Computed values

Zr2BrCl [R3m], temperature: 300, doping: 20 by scattering in proportion to the density of states in r2SCAN with spin-orbit coupling → S (n-type, 10²⁰ cm⁻³, 300 K, τ ∝ 1/DOS) 88 μV/K, thermoelectric power for 10²⁰ holes/cm³ at room temperature in the DOS scattering model 83 μV/K
AlZnNa2H2 [R3m, #160] by DFT-r2SCAN → density ρ 2.25 g/cm3, cohesive energy per atom 2.07 eV/atom, DOS(E_F) 0.215 per eV per atom
cesium thorate (Cs2ThO3) [Cmc21, #36] by DFT-r2SCAN → volume 25 Å^3/atom
CuCsICl2 [I4/mcm, #140] by r2SCAN+rVV10 → volume 30 Å^3/atom
PdHgCl6 [P-31c, #163] by DFT-HSE06 → calculated electronic band gap 1.8 eV
titanium monosilicide (TiSi) [Cmcm, #63] by DFT-r2SCAN → electron-phonon resistivity at 300 K 17 μΩ cm [lab value: TiSi (Pnma): resistivity 63 μΩ cm (298 K)]
Sn3GaBa2H [P3m1, #156] by r2SCAN+rVV10 → formation energy from the elements -0.7 eV/atom
Ba2CaH2Te2 [I4/mmm] by DFT-r2SCAN → formation energy from the elements -1.4 eV/atom